Simulation summary

With HSE06 on r²SCAN geometries, we obtain for an In atom (bonded to 5 O; 3.85 Å from the defect) at interstitial H (charge +1; as a hydroxyl; nearest metals Ga at 2.3 Å, In at 2.7 Å, In at 2.8 Å, Ga at 2.8 Å and In at 3.0 Å) in amorphous form of InGaZnO4 (remark: such values missed their lab check, which had only other elements; a learned potential made the glass) an indium-115 quadrupolar coupling C_Q of 351 MHz.